Compound; Symmetry; Theory; Remark; r33^ion [pm/V]; r23^ion [pm/V]; r42^ion [pm/V]; r13^ion [pm/V]; r51^ion [pm/V]
BaSrMgSb2; Cmc21; r2SCAN and r2SCAN+rVV10; signs depend on the cell's orientation; 1.22; -1.35; -0.79; -1.24; -0.15